First-principles data

## CaHfCu$_{2}$ (P4/mmm)
DFT-r2SCAN results
Cu–Cu nearest-neighbor distance: 2.70 Å
distance between the nearest hafnium and copper atoms: 2.72 Å
distance between the nearest calcium and copper atoms: 3.15 Å